First-principles data

r2SCAN+rVV10 predicts that RbK₂PuI₆ [R3] has a ΔEf of -1.6 eV atom⁻¹. r2SCAN+rVV10 gives Ca₂MnSe₃ [Cmcm] a ΔEf of -1.8 eV atom⁻¹. r²SCAN gives CoScTe [F-43m] a ΔEf of -0.8 eV atom⁻¹. r2SCAN+rVV10 predicts that C₁₄H₁₈N₄O₄S₂ [P-1] has a ΔEf of -0.1 eV atom⁻¹. r2SCAN+rVV10 gives Ba₂Au₃SnSb₄ [P-4m2] a ΔEf of -0.6 eV atom⁻¹. r²SCAN predicts that Y₅RhAg₄ [P4/mmm] has a ΔEf of -0.4 eV atom⁻¹. r²SCAN gives CaBi₂InO₆ [R3] a ΔEf of -1.7 eV atom⁻¹. r²SCAN gives PrNdN₂ [R-3m] a ΔEf of -1.5 eV atom⁻¹. r²SCAN gives BaPdIn [C2/m] a ΔEf of -0.7 eV atom⁻¹. r2SCAN+rVV10 predicts that C₁₂H₁₈N₂O₃S [P-1] has a ΔEf of -0.3 eV atom⁻¹. r²SCAN gives Pd6AlBi [P4/mmm] a ΔEf of -0.4 eV atom⁻¹. r2SCAN+rVV10 gives Hg2PdBr8 [C2/m] a ΔEf of -0.4 eV atom⁻¹. r²SCAN gives TiAgZn₆ [P4/mmm] a ΔEf of -0.1 eV atom⁻¹. r²SCAN predicts that NdNi₂P₂ [I4/mmm] has a ΔEf of -1.1 eV atom⁻¹. r²SCAN gives Hf₃Mo₂Zn [Cmmm] a ΔEf of -0.1 eV atom⁻¹. r²SCAN gives MnAu₄Al [C2/m] a ΔEf of -0.3 eV atom⁻¹. r²SCAN predicts that AgCr2PaO8 [I-4m2] has a ΔEf of -2.2 eV atom⁻¹. r²SCAN gives V₂Pd₅Pt [Pbam] a ΔEf of -0.3 eV atom⁻¹. r²SCAN gives Pd₈PtIn₂ [C2/m] a ΔEf of -0.3 eV atom⁻¹. r2SCAN+rVV10 gives Tl3YAc2Se6 [C2/m] a ΔEf of -1.6 eV atom⁻¹. r²SCAN gives CaRh₄Si₂ [P4₂/mnm] a ΔEf of -0.8 eV atom⁻¹. r²SCAN gives Cr₃Ni [Cmmm] a ΔEf of 0.1 eV atom⁻¹. r2SCAN+U gives MnBPO₄(OH)₂ [P3₂21] a ΔEf of -2.1 eV atom⁻¹. r2SCAN+U gives Pu₆VO₁₂ [P-1] a ΔEf of -3.4 eV atom⁻¹. r²SCAN predicts that MoPdP₂ [P6₃/mmc] has a ΔEf of -0.5 eV atom⁻¹. r²SCAN gives SmIrIn [P-62m] a ΔEf of -0.8 eV atom⁻¹. r2SCAN+rVV10 predicts that C₆H₁₅Cl₂N [P-1] has a ΔEf of -0.3 eV atom⁻¹. r²SCAN gives YMg14Ti [Pm] a ΔEf of 0.0 eV atom⁻¹. r²SCAN predicts that Ba₂Rh₂Cu [Immm] has a ΔEf of -0.1 eV atom⁻¹. r2SCAN+U gives Ca₃BiMn₄O₁₂ [Pm] a ΔEf of -2.3 eV atom⁻¹. r²SCAN gives Mg₂Pd₄Cu₃ [C2/m] a ΔEf of -0.4 eV atom⁻¹. r2SCAN+rVV10 predicts that BaCaBi [I4/mmm] has a ΔEf of -1.0 eV atom⁻¹.